{"compound": "the reaction Al(N(CH3)2)2(Cp)* → Al(N(CH3)2)(Cp)* + N(CH3)2* on Al/Ru-terminated RuAl(110)", "method": "harmonic transition-state theory on r2SCAN+rVV10//rev-vdW-DF2", "remark": "the same calculation in rev-vdW-DF2 missed its lab check on barriers; the slab's lower magnetic state isn't used", "log10 of the probability of reaction per surface impingement from the gas at 300 °C": 0.0}
{"compound": "1L-NbOI2 (NbOI2-type)", "system": "+2% uniaxial strain along the halogen-bridged direction with the perpendicular axis clamped, polar-start relaxation", "method": "r2SCAN", "remark": "the same calculation in r2SCAN+rVV10 missed its lab check", "δM along the M–O chain axis [Å]": 0.132}